Calculated properties

dissociation of adsorbed CH3OH into adsorbed CH2OH and H on Ru(10-15) / harmonic transition-state theory on RPBE//rev-vdW-DF2 / log₁₀ of the forward rate constant k_f (s⁻¹) at 200 °C: 6.7 / log₁₀ of the forward rate constant k_f (s⁻¹) at 300 °C: 7.5 / log₁₀ of the forward rate constant k_f (s⁻¹) at 400 °C: 8.2 / log10 k_b (s⁻¹ per site, unit coverages) at 300 °C: 4.9 / log10 of the reaction probability per gas-surface collision at 300 °C: -5.4
aqueous cleavage of the B-O bond of B(OH)2-OSi(OH)3 (a cluster model of borosilicate glass) by two HF, 3 further explicit waters, etchant at 1 mol/L, its parts already together, associative path / LC-ωPBE-D3(BJ)/SMD//B3LYP-D4 (remark: this method missed its lab check) / free energy of the pre-reaction complex with respect to the isolated reactants at 25 °C: 23.6 kJ/mol / ΔG‡(TS1) vs. separated reactants (B–F formation + H transfer, 25 °C): 50.5 kJ/mol / relative Gibbs energy of intermediate 1 (adduct, 25 °C, separated reactants = 0): 14.1 kJ/mol / Gibbs free energy change from the isolated reactants to the second transition state (hydrogen transfer) at 25 °C: 26.6 kJ/mol / Gibbs free energy of the second intermediate (adduct) relative to the separated reactants at 25 °C: 12.2 kJ/mol / G_rel of TS3 (breaking B···O bond, 3 H transfers, zero at separated reactants, 25 °C): 49.5 kJ/mol
interstitial N at the coincidence interface of Al3Sc(111) with Ti-terminated TiN(111), one solute atom per 0.87 nm², matched at 1:4 surface cells, rotated by 0°, TiN strained by -3.4% and -3.4% / r2SCAN meta-GGA (remark: this method missed its lab check; an idealized interface, with no sites tried inside the TiN; the conductor would break within itself first) / Rice-Wang change in work of separation per solute atom, solute on the TiN fracture surface (negative if embrittling): -0.84 eV / change in work of separation per unit area, solute on the TiN fracture surface: -0.16 J m-2
antipolar o-ZrO2 (Pbca) containing 6.25% Al and 3.12% Ge on a cation basis plus compensating V_O on 1.56% of the O sublattice, stress-free, one quasi-random Zr29Al2GeO63 cell / r²SCAN+rVV10 (remark: not checked against measurements) / shortest axis of the pseudocubic unit cell: 5.016 Å / intermediate axis length of the pseudocubic unit cell: 5.048 Å / largest of the three pseudocubic cell lengths: 5.219 Å
low-density amorphous InGaZnO4 (5.53 g/cm³), In atom (bonded to 5 O; to 6 O without the defect; 3.33 Å from the defect) at an O vacancy holding one H (charge +1; as H on metal; the missing O was bonded to 2 In and 1 Zn; nearest metals In at 1.9 Å, In at 2.0 Å, In at 3.2 Å, Zn at 3.4 Å and In at 3.4 Å) / HSE06 on r²SCAN geometries (remark: such values missed their lab check, which had only other elements; a learned potential made the glass; includes a lasting rearrangement of the glass) / ¹¹⁵In NMR quadrupolar coupling parameter C_Q: -116 MHz
Si in Fd-3m, #227, in shear on (111) along [11-2], other stresses relaxed / r2SCAN meta-GGA / d(Si–Si) (most elongated Si–Si bond, shear strain γ = 17.5%): 2.379 Å / d(Si–Si) (most elongated Si–Si bond, shear strain γ = 21%): 2.386 Å / d(Si–Si) (most elongated Si–Si bond, shear strain γ = 24.5%): 2.394 Å / d(Si–Si) (most elongated Si–Si bond, shear strain γ = 28%): 2.402 Å / d(Si–Si) (most elongated Si–Si bond, shear strain γ = 31.5%): 2.409 Å / d(Si–Si) (most elongated Si–Si bond, shear strain γ = 35%): 2.416 Å
the aqueous cleavage of the Ge-O bond of Ge(OH)3-OSiH3 (a cluster model of SiGe's oxide) by NH2OH (by its O), 3 further explicit waters, etchant at 1 mol/L, associative path / LC-ωPBE-D3(BJ)/SMD//B3LYP-D4 (remark: this method missed its lab check) / Gibbs free energy of activation ΔG‡ at 25 °C for the greatest climb from the reactants or any previously reached minimum: 63.7 kJ/mol / lg(k/s⁻¹) per bond from Eyring theory at 25 °C and c(etchant) = 1 mol/L: 1.6
hydroxylated monoclinic HfO2(-111), with 2.3 terminal OH and 2.3 bridging OH per nm², Se atom (in HSe; bonded to H, and to Hf of the surface; accepting an H bond from O) of reacted H2Se (split into HSe (on Hf) and H (on O)), coverage 0.76 per nm² / PBEsol ΔSCF on r²SCAN+rVV10 geometries (remark: not checked against measurements; other products may be lower) / Se 3d5/2 XPS peak shift in binding energy, referenced to Se with 2 bonded H neighbours in H2Se vapour: -3.38 eV
HfO2 (polar orthorhombic Pca2₁) doped with Sc on 6.25% of the cation sublattice and charge-balanced by vacancies on 1.56% of O sites, (001) film at +2% biaxial strain, one quasi-random Hf30Sc2O63 cell / DFT-LDA (remark: not checked against measurements) / ⟨ε^S⟩, static relative permittivity: 22.9 / clamped out-of-plane dielectric constant of the film (static): 22.8 / average ion-clamped dielectric constant ε_∞: 5.11 / ε_a at fixed strain (static, long axis): 20.3 / clamped static relative permittivity along b: 25.6 / ε_c at fixed strain (static, polar axis): 22.8
amorphous In-Ga-Zn oxide (In:Ga:Zn = 2:1:2), O atom (bonded to 3 In and 1 Ga; 3.66 Å from the defect) at an O vacancy holding two H (charge +2; as one H on metal and a hydroxyl; the missing O was bonded to 2 In, 1 Ga and 1 Zn; nearest metals Zn at 1.9 Å, In at 2.2 Å, Ga at 2.4 Å, In at 2.6 Å and Zn at 3.2 Å) / LAK on r²SCAN geometries (remark: such values missed their lab check; a learned potential made the glass) / ¹⁷O quadrupolar coupling constant C_Q: 2.31 MHz
AlB2-type ScB2 in P6/mmm, #191, averaged over orientations, single crystal with fully diffuse surfaces / PBEsol + a Boltzmann size-effect model (remark: not checked against measurements; its bulk resistivity comes from a calculation that missed its lab check) / film resistivity ρ at t = 5 nm, T = 295 K: 16.4 μΩ·cm / film resistivity ρ at t = 10 nm, T = 295 K: 12.1 μΩ·cm / film resistivity ρ at t = 20 nm, T = 295 K: 9.74 μΩ·cm / film resistivity ρ at t = 50 nm, T = 295 K: 8.29 μΩ·cm
amorphous In-Ga-Zn-O (In:Ga:Zn = 1:1:4), Zn atom (bonded to 4 O; 3.91 Å from the defect) at an O vacancy (charge 0; the missing O was bonded to 1 In and 3 Zn; nearest metals Zn at 1.5 Å, Zn at 1.7 Å, Zn at 1.8 Å, In at 2.3 Å and Zn at 3.3 Å) / HSE06 on r²SCAN geometries (remark: such values missed their lab check; a learned potential made the glass) / ⁶⁷Zn C_Q: 13.1 MHz